Formula	System	Method	Remark	Segregation energy referenced to the identical defect in bulk IrAl (negative values favor segregation) [eV]
diffusion of the Al vacancy along the metastable form of the coincidence interface of IrAl(110) with O-terminated α-quartz SiO2(0001)	10:6 heterointerface supercell, azimuthal angle 0°, misfit strain of 1.4% and -0.6% accommodated in SiO₂	RPBE	the same calculation in r2SCAN missed its lab check; an idealized interface; the clean interface may be only metastable	0.77